We ran GFN1-xTB (tight binding) on a 2D slab of W2S3Se (ε_biax = +2% in plane) and found that its electron band mass is 0.38 m0.
We ran RPBE on CsScF4 (space group I-4m2, No. 119) (remark: doubtful: it relaxed to a cell whose proportions differ from the given one's by over 8%) and found that its electron band mass is 0.73 m0.
We ran GLLB-SC on PbTiO3 (space group P4mm, No. 99) (remark: doubtful) and found that its electron band mass is 0.92 m0.
When Ca3SnTi2O9 (space group Cmmm, No. 65) is calculated with LDA+U, the electron band mass is 1.18 m0.
We ran LDA on CuAlCl2Br2 (space group Cm, No. 8) (-1% [010] uniaxial strain) and found that its electron band mass is 0.36 m0.
We ran LDA on Al3PAs2 (space group P3m1, No. 156) (strained +1.5% in shear between [11-20] and [0001]) (remark: doubtful) and found that its electron band mass is 0.32 m0.
We ran optB86b-vdW on SnSi4Ge5 (space group I-4) (+0.5% uniaxial strain along [001]) and found that its electron band mass is 0.26 m0.
We ran PBE on BiSbTe3 (space group Pmc21, No. 26) and found that its electron band mass is 0.24 m0.
We ran r2SCAN+D4 on a 2D slab of InBiSb4Se6Te3 (ε_biax = +4.8% in plane) and found that its electron band mass is 0.19 m0.
When ScInSi2O7 (space group C2, No. 5) (biaxially strained by +2% in the (010) plane, cell otherwise fixed) is calculated with r2SCAN+rVV10, the electron band mass is 0.51 m0.
When Pb2ScNbO6 (space group Amm2) (+1% uniaxial strain along [100]) is calculated with PBEsol (remark: doubtful), the electron band mass is 0.96 m0.
We ran LDA on GaAl4Sb5 (space group Cm, No. 8) and found that its electron band mass is 0.06 m0.